DFT results

AuPd (R-3m), Ni dopant on a Pd site, +1% biaxial strain in the (0001) plane (cubic {111}), 1 in 16 substituted / DFT (PBEsol) / lattice constant a: 2.846 Å / cell parameter along the c axis: 13.51 Å / ⟨d⟩ from the doped site to its 12 NNs: 2.787 Å / relative change in volume per atom: -0.501 %